DFT results

HSE06 ΔSCF on r2SCAN+rVV10 geometries gives a surface Zr atom (bonded to 6 O; 1.9 Å below the adsorbate-free surface's top heavy atom) beside the adsorbed product of the step O-H* + (O)2Zr(NMe2)2* → (O)3Zr(NMe2)* + HNMe2 (earlier: Zr(NMe2)4 binds at O-H and loses NMe2 as HNMe2, then the grafted group loses NMe2 as HNMe2 to another O-H) on hydroxylated monoclinic ZrO₂(1̄11) surface (4.5 bridging OH/nm²) (at a coverage of 0.75/nm²) (remark: its lab check passed, but had no case like this; the product may have lower forms; less sure for a transition metal in a compound) a Zr 3d5/2 chemical shift referenced to the substrate's own Zr 3d5/2 line of -0.04 eV. DD-PBE0 on HSE06 geometries gives La on Hf's site next to La on Hf's site in HfSiO4 (I41/amd) (charge -1, spin 1/2, about C2h symmetry, nucleus: O with 1 Si at 1.60 Å, 1 Hf at 2.09 Å and 1 La at 2.50 Å, 2.47 Å from the atom with the most spin, mean of 2 alike) a ¹⁷O A_iso of -9.02 MHz, a ¹⁷O anisotropic hfi parameter (A∥ − a)/2 of -19.1 MHz and a site spin magnetisation (Voronoi-cell integration) of 0.109 electrons.